amorphous oxide of Ga and Zn in the atomic ratio 1:1, Zn atom (neighbours O at 2.00, 2.13, 2.14 and 2.24 Å; nearest metal Zn at 2.81 Å; 1.55 Å from the defect) with the most spin in its sphere at an O vacancy (charge +1; the missing O was bonded to 1 Ga and 3 Zn; nearest metals Zn at 1.6 Å, Zn at 1.7 Å, Zn at 2.4 Å, Ga at 3.1 Å and Ga at 3.3 Å)
functional: LAK on r2SCAN geometries
remark: a learned potential made the glass; this form is never the stable one in HSE06
integrated s spin density within the atom's PAW sphere: 0.074 electrons
l = 1 projected spin population in the atom's PAW augmentation sphere: 0.057 electrons
d-orbital spin population in the atom's PAW sphere: 0.005 electrons

gas-phase reaction Mo(OMe)6 → MoH(OMe)5 + HCHO
functional: transition-state theory on ωB97M(2)//PBE0-D3(BJ)
remark: not checked against measurements
log10[k∞(200 °C)/s⁻¹]: -10.5
log10[k∞(300 °C)/s⁻¹]: -6.3
log10[k∞(400 °C)/s⁻¹]: -3.4

polar orthorhombic (Pca21) ZrO2 with V on 12.5% of the cation sites and compensating vacancies on 3.12% of the cation sites, stress-free, one quasi-random Zr27V4O64 cell
functional: r2SCAN
remark: not checked against measurements
calculated bandgap (counting any defect levels): 2.45 eV

reaction [MoOF(OH)2(H2O)2](aq) ⇌ [MoOF(OH)3]⁻(aq) + H2O + H⁺(aq)
functional: ωB97M-V/C-PCM//B3LYP-D4 with no outer waters and a literature proton hydration energy
remark: the same calculation in ωB97M-V/SMD missed its lab check
ionisation constant pKa at 25 °C: -0.9

Pca2_1 ZrO2 (110) slab in vacuum (8 cation layers), polar axis along c, each face with 1 × (2 N substituted for 3 O) per 37 Å² surface cell
functional: r2SCAN+rVV10
remark: not checked against measurements
d_1,2 (cation layers numbered from the surface, mean of both surfaces): 1.355 Å
d_2,3 (cation layers numbered from the surface, mean of both surfaces): 2.104 Å
d_3,4 (cation layers numbered from the surface, mean of both surfaces): 1.613 Å
d_4,5 (cation layers numbered from the surface, mean of both surfaces): 2.051 Å

clean ruthenium (0001) surface, reaction HfI4 → HfI3* + I* at a full inhibitor layer of acetylacetone (enol) (bound by Hacac → C5H7O2* + ½ H2; 2.5 per nm²), less one molecule per cell,, surface cell area 1.57 nm², p = 10 Pa
functional: transition-state theory on optB88-vdW//r2SCAN+rVV10
remark: not checked against measurements; from a constrained structure, not a true saddle; the inhibitors move aside, over an unknown barrier; with estimated vibrations
log10 of the net rate per site in s⁻¹ at 150 °C, ignoring competing reactions: 4.0
log10 of the net rate per site in s⁻¹ at 250 °C, ignoring competing reactions: 3.9
log10 of the net rate per site in s⁻¹ at 350 °C, ignoring competing reactions: 3.9

Ru(CO)4⁻ formation through loss of neutral H2O in DEA to gaseous Ru(CO)4(OH2)
functional: ωB97M-V//ωB97X-D3(BJ)
remark: not checked against measurements
thermochemical threshold at 0 K: -1.38 eV

amorphous InGaZnO4 with 6.9 OH per nm², reaction O-H* + Si2Cl6 → O-Si(SiCl3)Cl2* + HCl (first ligand exchange; SiCl3 = trichlorosilyl), 1.16 nm² cell
functional: rev-vdW-DF2//r2SCAN+rVV10
remark: r2SCAN+rVV10 missed its lab check on barriers; a barrierless path may exist; a more strongly bound state lies off this path; one patch of a glass that a learned potential made
ΔE‡ (from the adsorbed state): 0.27 eV
ΔE‡_overall, largest rise from any state to a subsequent one, desorption step included: 0.38 eV

an isolated pair of neutral Se and Tl atoms, lowest electronic state found, relative to the separate atoms
functional: scalar-relativistic LDA
remark: not checked against measurements
pair interaction energy at an interatomic distance of 0.8 Å: 606.6 eV
pair interaction energy at an interatomic distance of 0.9 Å: 371.3 eV
pair interaction energy at an interatomic distance of 1 Å: 229.1 eV

the gas-phase dissociative ionization e⁻ + AlH(NEtMe2) → Al(NEtMe2) + H⁺ + 2 e⁻
functional: PBE0-D3(BJ)//ωB97X-D3(BJ)
remark: not checked against measurements
thermochemical threshold at 0 K: 16.55 eV

CaF2 [Fm-3m, no. 225], H interstitial, at the energy minimum of the migration path
functional: PBEsol
remark: a rival form or path lies close; not checked against measurements
relaxation volume ΔV_rel of the -1 charge state, Fermi energy at the valence band edge: 7.8 Å^3
relaxation volume in charge state -1 with the Fermi level at the conduction band minimum: -3.1 Å^3

1T-HfS2, B interstitial, optimal growth conditions for doping, B at -0.16 eV on a chemical-potential scale where the pure element is 0
functional: r2SCAN+rVV10 with HSE06 band edges
remark: a lower state may be missing; not checked against measurements
ΔEf(q = -1) with the Fermi energy at the VBM: 6.08 eV

capacitor at V = 0 (film: wurtzite Al0.75Y0.25N (0001), both electrodes: TaN (111) with N termination), tFE = 8 cation layers, ordered alloy (minority-cation zigzag chains), B1-TaN strained to match the FE, single domain, abrupt electrode/FE interfaces
functional: r2SCAN+rVV10
remark: not checked against measurements; the electrode is strained by up to 7.8%; an electrode reconstructed
mid-film out-of-plane polarization as a fraction of the bulk value: 102 %

an O vacancy holding one H in amorphous In-Ga-Zn oxide (In:Ga:Zn = 5:1:3), mean over sites
functional: DD-PBE0 + transition-state theory with r2SCAN prefactors
remark: a learned potential made the glass; not checked against measurements; in r2SCAN it would probably ionise first at some sites
log10(k/s⁻¹) of the lowest-barrier metal-to-metal H hop at 100 °C, q = +1: -11.0
log10(k/s⁻¹) of the lowest-barrier metal-to-metal H hop at 250 °C, q = +1: -4.0
log10(k/s⁻¹) of the lowest-barrier metal-to-metal H hop at 400 °C, q = +1: -0.1

F⁻ + CF2CHO⁺ ion-pair channel of gas-phase CF3CHO under electron impact, parent molecule: trifluoroacetaldehyde
functional: ωB97M-V//ωB97X-D3(BJ)
remark: not checked against measurements
thermochemical threshold at 0 K: 10.63 eV

hcp Ru(0001) / Rh2Si-terminated MnP-type RhSi(101) junction, bottom-to-top order, commensurate at 12:3 surface unit cells, ≤2.1% strain, close-packed directions aligned
functional: r2SCAN
remark: an idealized interface
interface plane spacing, Ru (lower) / RhSi (upper): 2.44 Å
shortest Ru-Si distance between the lower Ru and the upper RhSi: 2.33 Å
shortest Ru-Rh distance between the lower Ru and the upper RhSi: 2.66 Å

Pd2Si [P-62m, no. 189], vacant Pd site
functional: r2SCAN
remark: not checked against measurements; the crystal distorts easily, so it may depend on the cell
in-plane migration volume ΔVm (basal plane): 6.3 Å^3
modulus of the saddle-point imaginary phonon frequency for migration perpendicular to the c axis: 1.7 THz

gas-phase reaction SnCl3(NH2) → SnCl3 + NH2
functional: a collision-limit estimate on CCSD(T)//PBE0-D3(BJ)
remark: not checked against measurements
log10(k∞,max/s⁻¹) at 200 °C: -15.5
log10(k∞,max/s⁻¹) at 300 °C: -9.7
log10(k∞,max/s⁻¹) at 400 °C: -5.6

a-Al2O3 (7.2 OH/nm²), WCl5 adsorbed on a full inhibitor layer of acetic acid (bound by AcOH + OH* → C2H3O2* + H2O; 5.4 per nm²), less one molecule per cell,, A = 1.11 nm² per cell
functional: rev-vdW-DF2//r2SCAN+rVV10
remark: not checked against measurements; one patch of a glass that a learned potential made; the reference layer relaxed to a lower form; the slab has a lower form
adsorption energy of the intact molecule, negative when bound: -1.42 eV

gaseous Si(iBu)(NMe2)3
functional: PBE0-D3(BJ)
R(Si-C), central atom-ligand: 1.878 Å
R(Si-N), central atom-ligand: 1.729 Å
IAO net atomic charge on the central silicon atom: 1.40 e
net atomic charge of the central silicon atom by Bader partitioning: 3.07 e

CO2 adsorbed on C-precovered Ir(111) with 3.9 C atoms per nm², in-plane cell area 1.03 nm²
functional: rev-vdW-DF2
remark: the search may have missed a lower arrangement of the layer
intra-adsorbate O–C bond length: 1.17 Å

Ti substituting for Al at the metastable form of the Σ5 (310)[001] symmetric tilt grain boundary in θ-CuAl2, substituting for Al 2.3 Å from the boundary plane, one solute atom per 0.91 nm²
functional: r2SCAN
remark: not checked against measurements
energy change on moving the solute from a substitutional site in bulk CuAl2 to the segregation site: -0.79 eV

the gas-phase dissociative ionization e⁻ + SiH3(NSi2H6) → SiH3⁺ + NSi2H6 + 2 e⁻
functional: PBE0-D3(BJ)//ωB97X-D3(BJ)
remark: not checked against measurements
thermochemical threshold at 0 K: 12.67 eV

clean copper (111) surface, reaction C2H5* + H2O → C2H6 + OH* at a full inhibitor layer of iodoethane (bound by EtI → C2H5* + I*; 2.7 per nm²), surface cell area 1.48 nm², p = 10 Pa
functional: transition-state theory on optB88-vdW//r2SCAN+rVV10
remark: r2SCAN+rVV10 missed its lab check on layers' densities and losses
activation energy for reaction out of the adsorbed state from the Arrhenius equation at 250 °C: 0.37 eV
base-10 logarithm of the unimolecular rate constant from the adsorbed state in s⁻¹ at 250 °C: 8.9
base-10 logarithm of the reverse rate coefficient in s⁻¹ at 250 °C: -3.6
Arrhenius activation energy for desorption of the gaseous product at 250 °C: 0.31 eV
log10 of the first-order rate constant for desorption of the gaseous product in s⁻¹ at 250 °C: 11.0
log10 of the reactive sticking coefficient at 250 °C: -7.4